| Formula | Symmetry | System | Method | Result |
|---|---|---|---|---|
| orthorhombic Co3Fe3Ga2 | Pmmm | - | r²SCAN | maximum atomic magnetic moment μ_max 2.95 μB; magnetisation μ_0M 1.50 T; absolute spin polarisation at the Fermi level 12 %; energy by which FM order is favored over the best competing order 97 meV per magnetic atom |
| tetragonal GeW2 | P4/mmm | - | r²SCAN | formation energy per atom 0.09 eV/atom |
| triclinic InO4W | P-1 | nonmagnetic calculation | r²SCAN | theoretical density 8.45 g/cm³; cohesion energy 5.59 eV/atom; D(E_F) 0.492 per eV per atom |
| orthorhombic B3ReZr | Cmcm | - | r²SCAN | shear modulus μ 215 GPa; elastic modulus 515 GPa |